Computed values

Q: What does DFT-PBE give for the (110) face of indium antimonide (InSb) (film thickness 14.1 Å)?
A: The surface energy γ is 0.4 J/m^2.

Q: What does rSCAN give for the neutral hafnium self-interstitial (Hf_i) in HZO (HfZrO4) (P-4m2) (24 atoms per supercell, pure elements as reference) (remark: doubtful: it includes the strain energy of another functional's geometry)?
A: The formation energy is 4.0 eV.

Q: What does DFT (LDA) give for the (311) face of fcc ruthenium (film thickness 13.5 Å)?
A: The mean NN distance is 2.587 Å, the film thickness t from the outermost nuclear positions is 12.14 Å and the shortest interatomic distance is 2.523 Å.

Q: What does HSE03 give for the (100) face of In3P2As (I-4m2) (film thickness 4.3 Å)?
A: The ionization potential (IP) is 5.5 eV.